- m-zirconium dioxide, Ru on the Zr site (Ru_Zr), charge -1, spin 1/2, about C1 symmetry, nucleus: Zr with 7 O at 2.05 to 2.29 Å, 3.33 Å from the atom with the most spin: DFT-HSE06 (remark: hardly checked against measurements for such a metal; the isotropic part is numerically unsure by about 3 MHz; the isotropic part lacks core polarization) ⁹¹Zr isotropic hyperfine coupling constant -8.04 MHz
- HfZrO4 [Pc], Mn on Hf's site, polar orthorhombic phase, Hf and Zr in alternate (001) planes, charge +1, spin 2, about C1 symmetry, nucleus: Zr with 7 O at 2.02 to 2.33 Å, 3.28 Å from the atom with the most spin: DFT-HSE06 (remark: hardly checked against measurements for such a metal; a state with opposed spins is lower; the ground state is unsure; the isotropic part is numerically unsure by about 3 MHz; the isotropic part lacks core polarization) ⁹¹Zr isotropic hyperfine coupling constant -3.42 MHz
- ZrSiO4 [I41/amd], N on O's site next to a vacancy of O, charge +2, spin 1/2, about Cs symmetry, nucleus: Zr with 6 O at 2.01 to 2.22 Å and 1 N at 2.28 Å, 2.28 Å from the atom with the most spin: DFT-HSE06 (remark: the isotropic part is numerically unsure by about 3 MHz; the isotropic part lacks core polarization) ⁹¹Zr isotropic hyperfine coupling constant 10.1 MHz